Calculated properties

* C6H8Cl2N2Ni (space group #13): HSE12s+SOC (remark: doubtful) hole mass (harmonic mean over directions) 7.004 m_e
* C3H3IO2 (space group #64), under 1.5 GPa pressure: HSE06+D3(BJ) (remark: doubtful) hole mass (harmonic mean over directions) 2.901 m_e
* Cd7SeTe7Zn (space group #25): LMBJ hole mass (harmonic mean over directions) 0.334 m_e
* Xe (xenon) (space group #225), under 2 GPa pressure: r2SCAN+D3(BJ) hole mass (harmonic mean over directions) 0.963 m_e